Simulation summary

AgBaCoH6 [F-43m] / M05 / calculated smallest direct gap 4.818 eV
Fr9Bi2Sb [Immm], -2.25% biaxial strain in the (010) plane, other dimensions held / HISS+SOC (remark: doubtful: the gap is so narrow that the bands may be crossed or inverted) / calculated smallest direct gap 0.315 eV
21H-silicon carbide [P3m1] / PBEsol / calculated smallest direct gap 2.612 eV; vs observed: SiC (cubic, F-43m): smallest direct gap = 6.0 eV (300 K)
C8H7BrO2Ru [P-1], external pressure of 2 GPa / HSE06+D3(BJ) / calculated smallest direct gap 3.841 eV